interstitial hydrogen near the interface between HfO2 and Si(001), 0.1 Å into the amorphous HfO2 from interface 2, the lower (001) face of Si against HfO2, bonded to 1 O at charge +1, bonded to 1 H at charge -1 by r2SCAN (remark: one site in one model; the defect moves or rebonds away from this site; its depth differs with its charge; the same calculation in HSE06 missed its lab check) => +1/-1 trap level above the silicon valence band edge 0.66 eV
regular Si-Si bond with 2 added Cl atoms near the nitrided SiO2/Si(001) interface, z = 1.2 Å into Si, with z = 0 at interface 1 by HISS (remark: one site in one model; a metastable level in HSE06; the passivant doesn't stay bonded at the defect; the same calculation in HSE06 missed its lab check) => -1/-2 trap level above the silicon valence band edge 0.80 eV
missing Si atom close to the HfSiO4/Si(001) heterointerface, 0.4 Å into the Si from interface 1, the upper (001) face of Si against HfSiO4, at a site bonded to 2 O + 2 Si by HSE06 (remark: one site in one model; a metastable level; includes a wider rearrangement of the stack; not converged with the cell's size; this method missed its lab check) => -1/-2 trap level above the silicon valence band edge 0.86 eV, separation of the Si conduction-band bottom from the -1/-2 charge-state transition level, E_CBM − ε 0.27 eV, -1/-2 CTL referenced to the VBM of amorphous HfSiO4 3.62 eV, separation between the amorphous HfSiO4 conduction-band edge and the -1/-2 trap level, EC − Et 2.28 eV